Simulation summary

## C50H60N4S2 (P-1, No. 2), at 2 GPa
r2SCAN+D3(BJ) results
maximum first-shell N–neighbour separation r_max: 1.157 angstrom

## C2H8ClN5O (P-1), -4.5% uniaxial strain along [001]
r2SCAN+D3(BJ) results
maximum first-shell N–neighbour separation r_max: 1.389 angstrom
average transverse strain: 2.654 %

## Zn2PN3 (Cmc2_1, No. 36), +1% biaxial strain in the (001) plane
HSE06 results
maximum first-shell N–neighbour separation r_max: 1.709 angstrom
strain perpendicular to the (001) plane: -0.597 %

## Ga2AlN3 (Cmc2_1, No. 36), -3% uniaxial strain along [001]
PBEsol results
maximum first-shell N–neighbour separation r_max: 1.944 angstrom
average transverse strain: 0.657 %

## WMoHfN3 (Imm2, No. 44), at 2.5 GPa
r2SCAN results
maximum first-shell N–neighbour separation r_max: 2.126 angstrom
volume change: -0.894 %

## Ga2BN3 (Imm2, No. 44), at 10 GPa
r2SCAN results
maximum first-shell N–neighbour separation r_max: 1.918 angstrom
volume change: -3.856 %

## C2H7N3S2 (P-1, No. 2)
r2SCAN+D3(BJ) results
maximum first-shell N–neighbour separation r_max: 1.446 angstrom

## Ga3In3N3PAs2 (P1, No. 1), at 4.5 GPa
r2SCAN results
maximum first-shell N–neighbour separation r_max: 2.352 angstrom
volume change: -4.451 %

## Zr2Hf3N4 (C2/m, No. 12), -2.4% biaxial strain in the (001) plane
r2SCAN results
maximum first-shell N–neighbour separation r_max: 2.423 angstrom
strain perpendicular to the (001) plane: 1.885 %

## C6N6O3 (P2_1, No. 4), at 6 GPa
r2SCAN+D3(BJ) results
maximum first-shell N–neighbour separation r_max: 1.376 angstrom
volume change: -20.16 %

## C10H4N2S2 (P-1, No. 2), -0.5% biaxial strain in the (010) plane
HSE06+D3 results
maximum first-shell N–neighbour separation r_max: 1.158 angstrom

## C4H3Cl2NS (P21/c), at 3 GPa
r2SCAN+D3(BJ) results
maximum first-shell N–neighbour separation r_max: 1.365 angstrom
volume change: -14.61 %

## Sc3Ga2InN6 (Amm2, No. 38), -1% biaxial strain in the (001) plane
r2SCAN results
maximum first-shell N–neighbour separation r_max: 2.264 angstrom
strain perpendicular to the (001) plane: 1.044 %

## Al6GaNAs6 (Cm, No. 8), -1.2% uniaxial strain along [100]
r2SCAN results
maximum first-shell N–neighbour separation r_max: 2.169 angstrom
average transverse strain: 0.379 %

## CH3SiNO (Pnma, No. 62), +1% biaxial strain in the (001) plane
HSE06+D3 results
maximum first-shell N–neighbour separation r_max: 1.192 angstrom
strain perpendicular to the (001) plane: -2.058 %

## anosovite-type Ta3N5, -3% uniaxial strain along [100]
r2SCAN results
maximum first-shell N–neighbour separation r_max: 2.270 angstrom
average transverse strain: 1.103 %

## C8H9NSe (P-1), +1.5% biaxial strain in the (001) plane
rVV10 results
maximum first-shell N–neighbour separation r_max: 1.040 angstrom
strain perpendicular to the (001) plane: -2.627 %

## C2H9N4O4P (Cc), at 2 GPa
HSE06+D3 results
maximum first-shell N–neighbour separation r_max: 1.033 angstrom
volume change: -8.358 %

## C7H9N (C2/c, No. 15), at 3 GPa
HSE06+D3 results
maximum first-shell N–neighbour separation r_max: 1.327 angstrom
volume change: -15.83 %

## C14H8N2Se3 (Pca2_1, No. 29), at 4 GPa
HSE06+D3 results
maximum first-shell N–neighbour separation r_max: 1.323 angstrom
volume change: -17.95 %

## Al2Ga3N4Sb (Cm, No. 8), +2% biaxial strain in the (001) plane
PBEsol results
maximum first-shell N–neighbour separation r_max: 2.043 angstrom
strain perpendicular to the (001) plane: -2.182 %

## C14H14N4O6 (P-1, No. 2), at 0.5 GPa
HSE06+D3 results
maximum first-shell N–neighbour separation r_max: 1.112 angstrom
volume change: -2.678 %

## In2B2NAs3 (Amm2, No. 38), at 6 GPa
r2SCAN results
maximum first-shell N–neighbour separation r_max: 1.491 angstrom
volume change: -9.391 %

## C8H10ClN3O (P-1, No. 2), at 0.5 GPa
r2SCAN+D3(BJ) results
maximum first-shell N–neighbour separation r_max: 1.347 angstrom
volume change: -3.415 %